Calculated properties

r2SCAN+rVV10 predicts that Ni4Au2Sn7 in C2/m has a density of states within about 0.4 eV of the Fermi level of 0.344 states/eV per atom.
r2SCAN+rVV10 predicts that Ni2PtF8 (0 0 1) in C2/m, No. 12 (thickness t = 12.5 Å) (remark: not the ground state) has an ionization potential of 7.4 eV.
AM05 gives neutral V_Ti (site 2 of 4) in ordered Zr0.125Ti0.875N in Cmmm, No. 65 (32-atom host supercell, chemical potentials taken from the elemental phases) (remark: doubtful: it includes the strain energy of another functional's geometry) a formation energy of 4.5 eV.
r2SCAN meta-GGA predicts that HfTiMoNi in P4mm, No. 99 has a density of states within about 0.4 eV of the Fermi level of 0.825 states/eV per atom.
PET-OMat-S (machine-learned potential) predicts that La_Y in Y2Rh3Ge in R-3m, No. 166 (site fraction 1/8) has a substitution energy of 0.2 eV.
DFT (PBEsol) gives the (100) surface of Zr6PtPd in I4/mmm (11.7 Å film) a density of states within about 0.2 eV of the Fermi level of 0.957 states/eV per atom.
HSE06 hybrid DFT gives TaTiMoAl8Ni in P3m1 a density of states within about 0.4 eV of the Fermi level of 0.253 states/eV per atom.
r2SCAN meta-GGA gives Nb5Mo4 in P-3m1, No. 164 a formation energy of -0.1 eV per atom.
r2SCAN+D3(BJ) predicts that Se_S (3-fold site) in Bi3S4 in R-3m, No. 166 (site fraction 1/16) has a density of states within about 0.4 eV of the Fermi level of 0.325 states/eV per atom.
r2SCAN+rVV10 predicts that Cs2LiTlCl6 in Fm-3m, No. 225 has a calculated widest gap near the Fermi level of 3.600 eV and a calculated gap between filled and empty levels of 2.032 eV.
MS1 predicts that Ni2B (0 0 1) in Pnma, No. 62 (thickness t = 6.2 Å) (remark: doubtful: it includes the strain energy of another functional's geometry) has a surface energy of 2.4 J/m².
r2SCAN meta-GGA predicts that neutral V_Ta (8-fold site) in Ta5Si3N in P6_3/mcm, No. 193 (simulation box of 36 atoms) has a mean outward shift of the defect site's first shell of neighbours of -0.124 Å and a largest shift of a host atom of 0.146 Å.